Calculated properties

With HSE06 hybrid DFT, we obtain for the 2p3/2 core orbital of titanium in pyrochlore Y2Ti2O7 a core-electron binding energy (CEBE) measured from the VB top of 455.38 eV.

Calculations on the 1s core orbital of oxygen in rhombohedral Li4TaNb3O12 (No. 146) (reference: IrO2, in space group 136) with r2SCAN meta-GGA yield a core-electron binding energy (CEBE) measured from the VB top of 527.54 eV, a chemical shift of the core level of -2.46 eV, a ΔBE (initial-state contribution) of -3.84 eV and a final-state contribution to the core-level shift of 1.38 eV.